First-principles data

[r2SCAN] Ru (No. 225), [211] tensile deformation with full transverse and shear relaxation: tensile stress (true) at 1% extension = 4.93 GPa, tensile stress (true) at 2.5% extension = 11.7 GPa, tensile stress (true) at 5% extension = 21.8 GPa